| Crystal | System | Method | Remark | Result |
|---|---|---|---|---|
| Ge(100)-(2×1) with mixed SH/H termination, one SH and one H on every dimer, all SH on a common side of the row | etch step (*Ge)2(*GeH)Ge(SH) + HCl(g) → (*Ge)2GeCl(SH) + *GeH2 (HCl breaking the Ge-Ge dimer bond), at a site where one Ge atom starts bonded to S at 2.26, Ge at 2.45, Ge at 2.46, Ge at 2.50 Å, 1.28 nm² cell | HSE06-D3(BJ)//r2SCAN+rVV10 | not checked against measurements | reactant adsorption energy before reaction (negative means binding) -0.34 eV; reaction energy relative to the separated reactants -0.43 eV |
| hydroxylated (101) face of α-cristobalite (SiO$_{2}$) bearing 4.9 Q³ silanols per nm² | etch step (*O)3SiCl + H2O(g) → (*O)2SiCl(OH) + *OH (H2O breaking the Si-O back bond), 1.63 nm² cell | HSE06-D3(BJ)//r2SCAN+rVV10 | not checked against measurements | E$_{ads}$ of the reactant (negative if bound) -0.74 eV |
| amorphous Si3N4 with 4.3 NH2 and 4.3 NH per nm² | etch step (*N)Si(OH)3 + H2O(g) → *NH + Si(OH)4(g) (H2O breaking the last Si-N back bond; once the site has reacted with 2 H2O), at the Si that starts bonded to O at 1.63, O at 1.64, O at 1.64 and N at 1.71 Å, whose 1.71 Å bond breaks, 1.16 nm² cell | HSE06-D3(BJ)//r2SCAN+rVV10 | not checked against measurements; one patch of a glass that a learned potential made; one site of one small amorphous model; the surface is metastable, as it has a lower form | E$_{ads}$ of the reactant (negative if bound) -0.61 eV |
| dimerized Si$_{0.5}$Ge$_{0.5}$(100) with OH at the Si end and H at the Ge end of each dimer, on alternating sides of the row | etch step (*Ge)2(*GeH)Si(OH) + HCl(g) → (*Ge)(*GeH)SiCl(OH) + *GeH (HCl breaking the Si-Ge back bond), at the Si that starts bonded to O at 1.66, Ge at 2.38, Ge at 2.39 and Ge at 2.46 Å, whose 2.39 Å bond breaks, 1.22 nm² cell | HSE06-D3(BJ)//r2SCAN+rVV10 | not checked against measurements; one random arrangement of the alloy | E$_{ads}$ of the reactant (negative if bound) -0.51 eV; product energy relative to the separated reactants -0.39 eV |
| Si(100)-(2×1), with one H on each dimer atom | reaction Si-H* + Ge(NMe2)4 → Si-Ge(NMe2)3* + HNMe2 (ligand exchange on a hydrogen-ended surface), 1.18 nm² cell | HSE06-D3(BJ)//r2SCAN+rVV10 with a ωB97M-V cluster correction | not checked against measurements | E$_{ads}$ before reaction (negative = bound) -0.73 eV; reaction energy from separated reactants to separated products -0.75 eV; ΔE (separated reactants → adsorbed products, before desorption) -1.10 eV; E$_{des}$ of the gas-phase product 0.35 eV |
| OH-functionalized amorphous Ta$_{2}$O$_{5}$ (4.7 groups/nm²) | reaction O-AlMe2* + H2O → O-AlMe(OH)* + CH4 (co-reactant's ligand exchange; following O-H* + AlMe3 → O-AlMe2* + CH4; the grafted Al is bonded to one O and one OH of the surface), 1.27 nm² cell | RPBE//r2SCAN+rVV10 | not checked against measurements; one patch of a glass that a learned potential made | E$_{ads}$ before reaction (negative = bound) -0.28 eV; reaction energy from separated reactants to separated products -1.31 eV; reaction energy at the best site found, after byproduct desorption and relative to the separated reactants -1.46 eV; ΔE (separated reactants → adsorbed products, before desorption) -1.29 eV; E$_{des}$ of the gas-phase product -0.02 eV |
| otherwise clean (11$\bar{2}$0)-oriented GaN surface | reaction N2H4(g) + C2H5* → N2H3* + C2H6(g) (exchange with a surface group; the molecule's H atom bonds to the surface group's C atom, and the rest of the molecule stays on the surface) at a surface Ga atom, a neighbouring N bears H, 1.14 nm² cell | ωB97M-V//r2SCAN+rVV10 | not checked against measurements | reactant adsorption energy (negative if bound) -2.01 eV; reaction energy from separated reactants to separated products -0.46 eV; E(separated products, best site found) − E(separated reactants) -1.15 eV; reaction energy ΔE, separated reactants → adsorbed products (before desorption) -0.89 eV; desorption energy of the gas-phase product 0.44 eV |
| bare germanium (001) wafer surface, 2×1 reconstructed | reaction AsH2C(CH3)3(g) → AsHC(CH3)3* + H* (dissociative adsorption; AsHC(CH3)3 goes to the Ge atom and H to the Sn atom) at neighbouring atoms of two dimers in one row (bare Ge and bare Sn), 2.56 nm² cell | r2SCAN+rVV10 | not checked against measurements | reactant adsorption energy (negative if bound) -1.26 eV; reaction energy from separated reactants to product -1.24 eV |